{"compound": "gaseous ReH2", "system": "name: rhenium dihydride", "method": "ωB97M-V//ωB97X-D3(BJ)", "Re 5d character of the added electron's orbital in the geometry-optimised anion [%]": 49, "Re 6s character of the added electron's orbital in the geometry-optimised anion [%]": 48, "RMS orbital radius of the additional electron in the relaxed negative ion [Å]": 1.9}
{"compound": "H-decorated N dangling bond at an Si–N–Si site close to the Si3N4-on-Si(001) interface", "system": "4.1 Å into the amorphous Si3N4 from interface 2", "method": "hybrid DFT (HSE06)", "remark": "one site in one model; shallow levels aren't counted; a lower structure may be missing", "most stable charge state over the full Si bandgap [e]": 0.00}
{"compound": "OH-terminated amorphous InGaZnO4 (6.9 OH nm⁻²)", "system": "N atom (in C8H25N4Sn; bonded to H, 2 C and Sn; donating an H bond to O) of reacted Sn(NMe2)4 (turned into C8H25N4Sn (with H from the slab, on Ga and O)), coverage 0.86 per nm²", "method": "r2SCAN ΔSCF on r2SCAN+rVV10 geometries", "remark": "its lab check passed, but had no case like this; one small patch, and a learned potential made the glass; the surface is metastable, as it has a lower form; other products may be lower", "N 1s XPS binding energy referred to the vacuum level of the surface before adsorption and calibrated to a single measured peak [eV]": 404.73}
{"compound": "amorphous mixed oxide of indium, gallium and zinc in the atomic proportions 3:1:2", "system": "O atom (bonded to 2 In and 2 Zn at 1.89 to 2.64 Å), defect-free, quenched sample 7", "method": "HSE06 on r2SCAN geometries", "remark": "such values missed their lab check; a learned potential made the glass; the sign means little, as η is near 1", "¹⁷O C_Q [MHz]": -1.40}
{"compound": "single Ru self-adatom on Ru(0001) under 3% biaxial tension", "method": "DFT (PBEsol)", "remark": "the same calculation in r2SCAN+rVV10 missed its lab check on metal adatoms", "adsorption energy relative to the free atom (negative = bound) [eV]": -6.558}
{"compound": "gas-phase reaction SnH3(NHMe) → SnH3 + NHMe", "method": "a collision-limit estimate on CCSD(T)//PBE0-D3(BJ)", "remark": "not checked against measurements", "upper bound on log10(k∞/s⁻¹) at 200 °C": -12.8, "upper bound on log10(k∞/s⁻¹) at 300 °C": -7.4, "upper bound on log10(k∞/s⁻¹) at 400 °C": -3.7}
{"compound": "gaseous ReF", "system": "name: rhenium monofluoride", "method": "ωB97X-D3(BJ)", "remark": "a ground state's spin is unsure", "Re partial atomic charge (Hirshfeld) [e]": 0.21, "F partial atomic charge (Hirshfeld) [e]": -0.21, "spin population (Hirshfeld) of the rhenium atom": 3.85, "spin population (Hirshfeld) of the fluorine atom": 0.15}
{"compound": "3C-SiC", "space_group": "F-43m", "system": "vacancy of C next to a vacancy of C, in its lowest form at each charge", "method": "DD-r2SCAN", "remark": "not checked against measurements", "minimum eigenvalue of the elastic dipole tensor P(q = +2), electron chemical potential at the VBM (positive for a defect that expands the host) [eV]": -19.9, "intermediate principal component of the defect elastic dipole in charge state +2, Fermi energy at the valence-band maximum, positive for a defect that expands the host [eV]": -8.3, "largest elastic dipole eigenvalue at charge +2, Fermi energy at the valence-band maximum (positive if the lattice expands) [eV]": 18.7}